Calculated properties

rhombohedral NaSbTeS [R3m, no. 160] | r2SCAN+rVV10 | EFG Vzz (Na) 0.021 ×10²¹ V/m² | electric field gradient asymmetry η at the sodium nucleus 0.00 | abs(CQ) for Na 0.053 MHz | highest Na NQR frequency 0.027 MHz | EFG Vzz (Sb) 0.195 ×10²¹ V/m² | electric field gradient asymmetry η at the antimony nucleus 0.00
Cs3NaMnCl6 [R-3c] | r2SCAN+U+rVV10 | EFG Vzz (Cl) 4.60 ×10²¹ V/m² | electric field gradient asymmetry η at the chlorine nucleus 0.21 | abs(CQ) for Cl 9.09 MHz | highest Cl NQR frequency 4.58 MHz
orthorhombic Sr-Cu-Ga-Al compound SrCu2Ga2Al [Cmcm, no. 63] | r2SCAN | EFG Vzz (Sr) -3.19 ×10²¹ V/m² | electric field gradient asymmetry η at the strontium nucleus 0.81 | abs(CQ) for Sr 23.5 MHz | highest Sr NQR frequency 3.70 MHz | EFG Vzz (Cu) -1.87 ×10²¹ V/m² | electric field gradient asymmetry η at the copper nucleus 0.64
Ca4AlP [P2/c] | r2SCAN | EFG Vzz (Al) 0.52 ×10²¹ V/m² | electric field gradient asymmetry η at the aluminum nucleus 0.78 | abs(CQ) for Al 1.86 MHz | highest Al NQR frequency 0.509 MHz | EFG Vzz (P) -1.64 ×10²¹ V/m² | electric field gradient asymmetry η at the phosphorus nucleus 0.18
tetragonal La-Pd-Ga-Bi compound La2Pd4Ga3Bi [P-4m2, no. 115] | r2SCAN | EFG Vzz (La) 4.10 ×10²¹ V/m² | electric field gradient asymmetry η at the lanthanum nucleus 0.97 | abs(CQ) for La 20.4 MHz | highest La NQR frequency 3.93 MHz | EFG Vzz (Bi) -38.2 ×10²¹ V/m² | electric field gradient asymmetry η at the bismuth nucleus 0.00
orthorhombic scandium gold carbide (Sc3AuC) [Imma, no. 74] | r2SCAN | EFG Vzz (C) -0.20 ×10²¹ V/m² | electric field gradient asymmetry η at the carbon nucleus 0.37
cubic lanthanum nickel oxide (LaNiO3) [Pm-3m, no. 221] | r2SCAN+U | EFG Vzz (La) 0.00 ×10²¹ V/m² | EFG Vzz (Ni) 0.00 ×10²¹ V/m² | EFG Vzz (O) 11.5 ×10²¹ V/m² | electric field gradient asymmetry η at the oxygen nucleus 0.00 | abs(CQ) for O 7.11 MHz | highest O NQR frequency 2.13 MHz
monoclinic cesium lithium osmium hydride (CsLiOsH6) [Cm, no. 8] | r2SCAN | EFG Vzz (Cs) -17.3 ×10²¹ V/m² | electric field gradient asymmetry η at the cesium nucleus 0.15 | abs(CQ) for Cs 1.43 MHz | highest Cs NQR frequency 0.306 MHz | EFG Vzz (Li) 0.21 ×10²¹ V/m² | electric field gradient asymmetry η at the lithium nucleus 0.66
monoclinic bismuth aluminum oxide (BiAlO3) [P21/c, no. 14] | r2SCAN | EFG Vzz (Bi) -37.5 ×10²¹ V/m² | electric field gradient asymmetry η at the bismuth nucleus 0.53 | abs(CQ) for Bi 383 MHz | highest Bi NQR frequency 62.3 MHz | EFG Vzz (Al) 2.31 ×10²¹ V/m² | electric field gradient asymmetry η at the aluminum nucleus 0.33
orthorhombic strontium hafnium fluoride (SrHf2F11) [Ibam, no. 72] | r2SCAN | EFG Vzz (Sr) 2.31 ×10²¹ V/m² | electric field gradient asymmetry η at the strontium nucleus 0.20 | abs(CQ) for Sr 17.0 MHz | highest Sr NQR frequency 2.83 MHz | EFG Vzz (Hf) 21.0 ×10²¹ V/m² | electric field gradient asymmetry η at the hafnium nucleus 0.78
monoclinic scandium titanium nickel nitride (Sc2Ti4Ni3N3) [C2/c, no. 15] | r2SCAN | EFG Vzz (Sc) 0.88 ×10²¹ V/m² | electric field gradient asymmetry η at the scandium nucleus 0.47 | abs(CQ) for Sc 4.70 MHz | highest Sc NQR frequency 0.983 MHz
Rb3Mg2US6 [C2/m] | r2SCAN+rVV10 | EFG Vzz (Mg) 0.192 ×10²¹ V/m² | electric field gradient asymmetry η at the magnesium nucleus 0.36 | abs(CQ) for Mg 0.925 MHz | highest Mg NQR frequency 0.271 MHz